Fe3Pt2Pd(0 0 1) slab (P2/m, No. 10), film 19.6 angstroms in thickness; mTASK; N(E) within ~0.2 eV of EF: 0.591 states/eV per atom; spin polarization ratio near the Fermi energy: -56.61 %; largest on-site spin moment: 3.507 μB
SrCuBiS3(0 1 0) slab (P21/m, No. 11), film 7.9 angstroms in thickness; DFT (r2SCAN); specific surface energy: 0.6 J/m²
Mn3IrSi(1 1 0) slab (P213, No. 198), film 8.8 angstroms in thickness; DFT (PBEsol) (remark: doubtful); work function φ: 4.7 eV
PdSe6I2 (P-1, No. 2), two-dimensional structure, 2-layer stack; HSE06+D3; calculated smallest direct gap: 1.928 eV
NbCr2Se6 (C2/m, No. 12), two-dimensional structure, layer number N = 1; rVV10; N(E) within ~0.2 eV of EF: 0.445 states/eV per atom; spin polarization ratio near the Fermi energy: 64.96 %; largest on-site spin moment: 2.555 μB
CaZnSbH (R-3m, No. 166); hybrid DFT (HSE06); formation energy from the elements: -0.6 eV/atom
HfSn2SiO8 (Immm), (001) surface, 10.0 Å film; hybrid DFT (HSE06); average nearest-neighbor distance: 1.870 Å; geometric slab thickness excluding atomic radii: 9.386 Å; smallest interatomic separation: 1.726 Å
Cd2HgSeTe2 (C2), P substituting for Te, 1 in 8; PBEsol+D3(BJ) (remark: doubtful: it includes the strain energy of another functional's geometry); substitution energy E_sub: 1.1 eV